Simulation summary

Within revPBE, InGa2P3 in #146 (pressure: 4.5 GPa) is found to have an electron effective mass of 0.13 m_e.
When GaN (F-43m) is measured, the electron mass is 0.15 m_e (zincblende, band edge). zincblende GaN was studied in TASK, where its electron effective mass equals 0.19 m_e.